Compound & Case & Method & Remark & Result \\
\hline
interstitial H near the GeO$_{2}$/Ge(110) interface & bonded to 2 Ge (charge +1) or 1 Ge (charge -1), 2.4 Å into Ge from interface 2 & r²SCAN & one site in one model; a metastable level in HSE06; the same calculation in HSE06 missed its lab check & transition level above valence band of Ge (0/-1) 0.03 eV \\
interstitial O near the HfO$_{2}$/Ge(001) interface & 0.5 Å into the Ge from interface 1, the upper (001) face of Ge against HfO2, bonded to 2 Ge at charge +2, bonded to 1 Ge + 1 Hf at charge -2 & TASK & one site in one model; one charge is only metastable; includes a wider rearrangement of the stack; not converged with the cell's size; the same calculation in HSE06 missed its lab check & transition level above valence band of Ge (+1/0) -0.10 eV \\
germanium vacancy (V_Ge) in the vicinity of the Ge(001)-SiO$_{2}$ interface & depth 2.0 Å in Ge (interface 1), site coordinated by 4 Ge & HISS & one site in one model; a metastable level in HSE06; not converged with the cell's size; the same calculation in HSE06 missed its lab check & transition level above valence band of Ge (0/-1) 0.32 eV; transition level above valence band of Ge (-1/-2) 0.39 eV \\
interstitial H near the Al$_{2}$O$_{3}$/Ge(001) interface & 2.2 Å into the Ge from interface 2, the lower (001) face of Ge against Al2O3, bonded to 1 O at charge +1, bonded to 1 Ge at charge -1 & r²SCAN & one site in one model; a metastable level in HSE06; the same calculation in HSE06 missed its lab check & transition level above valence band of Ge (0/-1) 0.16 eV \\